Simulation summary

Q: What does PET-OMAD-S (machine-learned potential) give for a Ti dopant on a Nb site (TiNb) (site 4 of 4) in monoclinic Nb<sub>6</sub>AsP<sub>5</sub> [C2, no. 5] (1 out of 30)?
A: The ΔE<sub>sub</sub> is -0.35 eV.

Task: estimate the WC result for La substituting for Bi (site 2 of 2) in PbBi2SnO6 [R3] (1 in 8) (remark: doubtful: it includes the strain energy of another functional's geometry).
Answer: ΔE<sub>sub</sub> -5.61 eV

Q: What does SCAN give for a Sb dopant on a Si site (SbSi) (site 4 of 5) in trigonal Ge<sub>7</sub>Si<sub>5</sub> [P3m1, no. 156] (1 out of 15) (remark: doubtful: it includes the strain energy of another functional's geometry)?
A: The ΔE<sub>sub</sub> is 1.02 eV.

Task: estimate the SevenNet-l3i5 (machine-learned potential) result for a Ge dopant on an In site (GeIn) (site 2 of 2) in trigonal In<sub>2</sub>GaP<sub>3</sub> [P3m1, no. 156] (1 out of 8).
Answer: ΔE<sub>sub</sub> 0.40 eV

Task: estimate the PBE+D3(BJ) result for a Ba dopant on a K site (BaK) in tetragonal ordered Rb<sub>0.5</sub>K<sub>0.5</sub>Cl [P4/mmm, no. 123] (1 out of 8) (remark: doubtful: it includes the strain energy of another functional's geometry).
Answer: ΔE<sub>sub</sub> 1.15 eV

Task: estimate the PBE+D3(BJ) result for an In dopant on a Mo site (InMo) in rhombohedral ordered W<sub>0.5</sub>Mo<sub>0.5</sub>S<sub>2</sub> [R3m, no. 160] (1 out of 4).
Answer: ΔE<sub>sub</sub> 5.55 eV

Task: estimate the SevenNet-0+D3(BJ) (machine-learned potential) result for a Sb dopant on a Sn site (SbSn) (site 2 of 2) in trigonal TiSn<sub>2</sub>S<sub>3</sub>Se<sub>3</sub> [P3m1, no. 156] (1 out of 8).
Answer: ΔE<sub>sub</sub> 0.66 eV

Q: What does DFT-LDA give for a Sb dopant on a Se site (SbSe) (site 1 of 3) in trigonal Zn<sub>6</sub>S<sub>2</sub>Se<sub>3</sub>Te [P3m1, no. 156] (1 out of 9) (remark: doubtful: it includes the strain energy of another functional's geometry)?
A: The ΔE<sub>sub</sub> is 2.33 eV.

Task: estimate the PET-OMat-S (machine-learned potential) result for an Al dopant on a Ge site (AlGe) in beta-Ge<sub>3</sub>N<sub>4</sub> (1 out of 12).
Answer: ΔE<sub>sub</sub> -1.60 eV

Task: estimate the MACE-MPA-0 (machine-learned potential) result for a Cd substitutional (CdAu) in 2H-Au (1 out of 36).
Answer: ΔE<sub>sub</sub> -0.52 eV

Q: What does DFT (PBEsol) give for an Au dopant on an Ag site (AuAg) (site 1 of 5) in monoclinic Ag<sub>5</sub>CuSn<sub>2</sub> [Pm, no. 6] (1 out of 20)?
A: The ΔE<sub>sub</sub> is -0.15 eV.

Task: estimate the PET-OMat-S (machine-learned potential) result for Cl substituting for S in CuGaSSe [Cc] (under +0.75% of biaxial strain in the (001) plane ({001} on the underlying tetragonal axes), 1 in 8).
Answer: ΔE<sub>sub</sub> 0.56 eV

Task: estimate the PET-OMat-S (machine-learned potential) result for an As dopant on a Si site (AsSi) (site 3 of 4) in monoclinic Pt<sub>3</sub>PdSi<sub>4</sub> [Pm, no. 6] (1 out of 16).
Answer: ΔE<sub>sub</sub> 0.93 eV

Task: estimate the DFT (PBEsol) result for Cr substituting for V in VFeN2 [P-4m2] (1 in 8).
Answer: ΔE<sub>sub</sub> 0.85 eV

Task: estimate the rVV10 result for In substituting for Bi (site 7 of 8) in Bi4S3Se3 [Pm] (1 in 16).
Answer: ΔE<sub>sub</sub> 0.16 eV

Task: estimate the PET-OMat-S (machine-learned potential) result for Zn substituting for Li in LiB4Ge [Pmmm] (1 in 4).
Answer: ΔE<sub>sub</sub> 1.27 eV

Q: What does DFT (PBEsol) give for a N dopant on a C site (NC) in 3C-SiC (1 out of 27)?
A: The ΔE<sub>sub</sub> is -1.01 eV.

Task: estimate the r2SCAN+D3(BJ) result for a Br dopant on a Se site (BrSe) in trigonal TiSnS<sub>3</sub>Se [P3m1, no. 156] (1 out of 4).
Answer: ΔE<sub>sub</sub> -0.55 eV

Task: estimate the DFT (PBEsol) result for a Cu dopant on a Mg site (CuMg) (site 3 of 3) in trigonal Mg<sub>2</sub>ZnO<sub>3</sub> [P-3m1, no. 164] (1 out of 16).
Answer: ΔE<sub>sub</sub> 4.88 eV

Q: What does DFT (PBE) give for a Sn dopant on a Ti site (SnTi) in tetragonal Hf<sub>2</sub>TiCN<sub>2</sub> [I4mm, no. 107] (1 out of 5) (remark: doubtful: it includes the strain energy of another functional's geometry)?
A: The ΔE<sub>sub</sub> is 6.25 eV.

Q: What does PET-OMAD-S (machine-learned potential) give for Al substituting for Si in Ge3Si [P-6m2] (1 in 8)?
A: The ΔE<sub>sub</sub> is 0.23 eV.

Q: What does DFT (PBEsol) give for an Au dopant on a Be site (AuBe) in hexagonal BeF<sub>2</sub> [P6<sub>2</sub>22, no. 180] (1 out of 9)?
A: The ΔE<sub>sub</sub> is 8.28 eV.

Task: estimate the DFT (PBE) result for a B substitutional (BGe) in Ge-IV (1 out of 32).
Answer: ΔE<sub>sub</sub> 0.96 eV

Q: What does DFT (r2SCAN) give for a Sn dopant on an In site (SnIn) (site 2 of 2) in monoclinic ScAlIn<sub>2</sub>N<sub>4</sub> [P2/m, no. 10] (-1% biaxial strain in the (001) plane (indexed on the ordered cell), 1 in 8)?
A: The ΔE<sub>sub</sub> is 1.55 eV.